Computed values

Compound & System & Functional & Remark & Result \\
\hline
the reaction CH2C(O)CHNCH2O* → CH2C(O)CHNCHO* + H* on Cu(111) & - & r2SCAN+rVV10//rev-vdW-DF2 & the same calculation in rev-vdW-DF2 missed its lab check & activation barrier from the adsorbed reactant 0.89 eV \\
the reaction Ru(EtCp)2* → Ru(cyclo[C(CH2CH3)CCHCHCH])(EtCp)* + H* on Ru(10-15) & - & RPBE//rev-vdW-DF2 & the barrier may be too low, as DFT didn't follow the whole path; the reactant is unbound in this method, so this means little & activation barrier from the adsorbed reactant 0.01 eV \\
reaction Rh(CH2CHCHCH2)(Cp)* → Rh(Cp)* + CH2CHCHCH2* on Rh(211) & - & RPBE//rev-vdW-DF2 & DFT didn't follow the whole path & activation barrier from the adsorbed reactant 0.06 eV; energy of the transition state relative to the gas-phase reactant -1.20 eV \\
decomposition SiHF2* → SiF2* + H* over Si-terminated IrSi(011), indexed with b < a < c & - & optB88-vdW//rev-vdW-DF2 & the same calculation in rev-vdW-DF2 missed its lab check; the barrier may be far too high, as the path may not begin at the reactant's lowest pose & activation barrier from the adsorbed reactant 0.43 eV \\
SiF* ⟶ F* + Si* dissociation on the Si-terminated (10-12) facet of TaSi2 & - & optB88-vdW//rev-vdW-DF2 & the same calculation in rev-vdW-DF2 missed its lab check; the surface itself rearranges; the barrier may be too low, as DFT didn't follow the whole path; a much lower path may exist & activation barrier from the adsorbed reactant 1.12 eV \\
SiHF* decomposition to SiH* + F* on the Si termination of C49-TiSi2(021) in the a < c < b cell setting & - & rev-vdW-DF2 & this method missed its lab check & activation barrier from the adsorbed reactant 0.57 eV \\
*AlClI2 → *AlI2 + *Cl on Al3Ti(110) (Al-terminated) & - & r2SCAN+rVV10//rev-vdW-DF2 & the same calculation in rev-vdW-DF2 missed its lab check & activation barrier from the adsorbed reactant 0.20 eV; energy of the transition state relative to the gas-phase reactant -2.18 eV \\
reaction Al(C2H5)(EtCp)* → Al(C2H5)* + (EtCp)* on Al/Ir-terminated IrAl(110) & - & optB88-vdW//rev-vdW-DF2 & the same calculation in rev-vdW-DF2 missed its lab check & activation barrier from the adsorbed reactant 0.35 eV \\
*CH2 → *CH + *H on Mo3Si(110) (Si-terminated) & - & RPBE//rev-vdW-DF2 & - & activation barrier from the adsorbed reactant 0.58 eV \\
loss of one I atom from adsorbed MoO2I2 to the Mo(110) surface, leaving MoO2I* and I* & - & rev-vdW-DF2 & this method missed its lab check; it probably has a faster way to split & activation barrier from the adsorbed reactant 0.35 eV; energy of the transition state relative to the gas-phase reactant -5.93 eV \\
loss of one H atom from adsorbed CoH(PF3) to the Co(0001) surface, leaving Co(PF3)* and H* & - & optB88-vdW//rev-vdW-DF2 & the same calculation in rev-vdW-DF2 missed its lab check; a ligand is bound by another atom than usual & activation barrier from the adsorbed reactant 0.09 eV \\
CH2NCH* ⟶ CH2NC* + H* at the Ni-terminated (100) facet of δ-phase Ni2Si (lattice constants b < a < c) & - & optB88-vdW//rev-vdW-DF2 & the same calculation in rev-vdW-DF2 missed its lab check & activation barrier from the adsorbed reactant 1.01 eV \\
Al(CH3)Cl* → AlCl* + CH3* on Al-terminated Al3Ta(110) & - & optB88-vdW//rev-vdW-DF2 & the same calculation in rev-vdW-DF2 missed its lab check; the saddle has no imaginary mode on a rigid slab & activation barrier from the adsorbed reactant 0.74 eV \\
the reaction Ru(CO)2* → Ru(CO)* + CO* on Ru/Si-terminated CsCl-type RuSi(110) & - & RPBE//rev-vdW-DF2 & - & activation barrier from the adsorbed reactant 0.77 eV \\
Al(CH3CH(CH2)CH3)(acac)* → Al(acac)* + CH3CH(CH2)CH3* on the Al/Sc-terminated Al3Sc(111) surface & acac: acetylacetonate & r2SCAN+rVV10//rev-vdW-DF2 & the same calculation in rev-vdW-DF2 missed its lab check & activation barrier from the adsorbed reactant 1.15 eV \\
loss of one H atom from adsorbed Si3H8 to the surface, forming SiH3SiH2SiH2* and H*, on Si-terminated WSi2(112) in the tetragonal phase & - & optB88-vdW//rev-vdW-DF2 & the same calculation in rev-vdW-DF2 missed its lab check & activation barrier from the adsorbed reactant 0.35 eV; energy of the transition state relative to the gas-phase reactant -0.28 eV \\
dissociation of SiClOC(CH3)(CHC(CH3)(O))* into acac* and SiCl* on Si-terminated RhSi(011) (MnP structure, b < a < c setting) & acac: acetylacetonate & optB88-vdW//rev-vdW-DF2 & the same calculation in rev-vdW-DF2 missed its lab check & activation barrier from the adsorbed reactant 1.34 eV \\
CF2CCHC(CF2)OH* → CF2CCHC(CF2)O* + H* on the Al-terminated θ-CuAl2(001) surface & - & optB88-vdW//rev-vdW-DF2 & the same calculation in rev-vdW-DF2 missed its lab check & activation barrier from the adsorbed reactant 0.83 eV; energy of the transition state relative to the gas-phase reactant -2.64 eV \\
surface reaction HF(ads) → F(ads) + H(ads) on hexagonal MoSi2(10-11) with Si termination & - & optB88-vdW//rev-vdW-DF2 & the same calculation in rev-vdW-DF2 missed its lab check & activation barrier from the adsorbed reactant 0.41 eV; energy of the transition state relative to the gas-phase reactant 0.15 eV \\
CH3CH2CH2(ads) → CH3CH2CH(ads) + H(ads) on Al-terminated γ-TiAl(110) & - & r2SCAN+rVV10//rev-vdW-DF2 & the same calculation in rev-vdW-DF2 missed its lab check; the slab's lower magnetic state isn't used & activation barrier from the adsorbed reactant 0.67 eV \\
*CH3CH2CH2CH → *CH3CH2CH2C + *H on NbSi2(10-12) (Si-terminated) & - & RPBE//rev-vdW-DF2 & - & activation barrier from the adsorbed reactant 0.63 eV \\
bond scission in SiH2N(C(CH3)(NCH(CH3)2))(CH(CH3)2)* giving iPr-amd* + SiH2* on CoSi(100) with mixed Co/Si termination & iPr-amd: N,N'-diisopropylacetamidinate & optB88-vdW//rev-vdW-DF2 & the same calculation in rev-vdW-DF2 missed its lab check & activation barrier from the adsorbed reactant 0.36 eV \\
the reaction H2* → 2 H* on Si-terminated PtSi(011) (axes b < a < c) & - & optB88-vdW//rev-vdW-DF2 & the same calculation in rev-vdW-DF2 missed its lab check & activation barrier from the adsorbed reactant 0.50 eV; energy of the transition state relative to the gas-phase reactant 0.43 eV \\
the reaction SiCl* → Cl* + Si* on W(110) & - & r2SCAN+rVV10//rev-vdW-DF2 & the same calculation in rev-vdW-DF2 missed its lab check; the saddle is mainly another motion than the bond's breaking & activation barrier from the adsorbed reactant 0.46 eV \\